Simulation summary

PBEsol run on Ga2GeS (R-3m, #166), lattice parameters set to Sc2GeS values (remark: without LO-TO splitting) finished: top zone-centre optical mode = 176 cm^-1
HSE06 run on Zr2MoAu (Fm-3m, #225) (remark: without LO-TO splitting) finished: top zone-centre optical mode = 191 cm^-1
PBEsol run on Ca2AgSi (Fm-3m) (remark: without LO-TO splitting) finished: top zone-centre optical mode = 220 cm^-1
rVV10 run on MoSeTe (P-3m1, #164) (remark: without LO-TO splitting) finished: top zone-centre optical mode = 270 cm^-1
r2SCAN run on Sn4PbGeSi2 (Cm, #8), +1.5% biaxial strain parallel to (001) (remark: without LO-TO splitting) finished: top zone-centre optical mode = 354 cm^-1
PBEsol run on CoPb2 (I4/mcm, #140), lattice parameters set to CoSn2 values (remark: without LO-TO splitting) finished: top zone-centre optical mode = 233 cm^-1
HSE06 run on BiFeB2O6 (R-3, #148) (remark: not the ground state; without LO-TO splitting) finished: top zone-centre optical mode = 1256 cm^-1
PBEsol run on ordered PbSe0.2Te0.8 (R-3m, #166) (remark: without LO-TO splitting) finished: top zone-centre optical mode = 130 cm^-1
r2SCAN+rVV10 run on YTeH (C2/m, #12) (remark: without LO-TO splitting) finished: top zone-centre optical mode = 4369 cm^-1
PET-OMat-S (machine-learned potential) run on Ga4NP2Bi (Pmm2) (remark: without LO-TO splitting) finished: top zone-centre optical mode = 408 cm^-1
PBEsol run on Y2Ir2Zn (Immm, #71) (remark: without LO-TO splitting) finished: top zone-centre optical mode = 228 cm^-1
CAM-B3LYP run on LiNi2IO6 (R3, #146) (remark: without LO-TO splitting) finished: top zone-centre optical mode = 729 cm^-1
PBEsol run on LuTaN2O (Pmc21, #26) (remark: without LO-TO splitting) finished: top zone-centre optical mode = 915 cm^-1
SevenNet-0 (machine-learned potential) run on Sr3Ga2Se6 (I4/mmm, #139) (remark: without LO-TO splitting) finished: top zone-centre optical mode = 258 cm^-1
HSE06 run on CuIn3Sb2S2 (P-4m2, #115) (remark: without LO-TO splitting) finished: top zone-centre optical mode = 271 cm^-1
PET-OMAD-S (machine-learned potential) run on K2AuBr2Cl2 (Cmmm, #65), -0.5% biaxial strain parallel to (001) (remark: without LO-TO splitting) finished: top zone-centre optical mode = 276 cm^-1
LDA run on Cd2MgS2Te (Imm2, #44) (remark: without LO-TO splitting) finished: top zone-centre optical mode = 357 cm^-1
PBEsol run on Mg3SSe2 (Immm, #71), at 10 GPa (remark: without LO-TO splitting) finished: top zone-centre optical mode = 319 cm^-1
r2SCAN run on Al4NPAs2 (P-42m, #111) (remark: without LO-TO splitting) finished: top zone-centre optical mode = 504 cm^-1
r2SCAN run on SrAgBi (P63/mmc, #194) (remark: without LO-TO splitting) finished: top zone-centre optical mode = 133 cm^-1
r2SCAN run on half-Heusler LaPdBi (remark: without LO-TO splitting) finished: top zone-centre optical mode = 125 cm^-1
r2SCAN run on Y5InN6 (P2/m, #10), +1.6% biaxial strain parallel to (010) (remark: without LO-TO splitting) finished: top zone-centre optical mode = 566 cm^-1
r2SCAN run on ZnPbAs2 (I-42d, #122), at 2 GPa (remark: without LO-TO splitting) finished: top zone-centre optical mode = 248 cm^-1
r2SCAN run on TiMnMo (Imma, #74) (remark: doubtful; without LO-TO splitting) finished: top zone-centre optical mode = 371 cm^-1